- Ga2CuAgTe2Se2 (C2, No. 5): r²SCAN+rVV10 bulk elastic modulus 59 GPa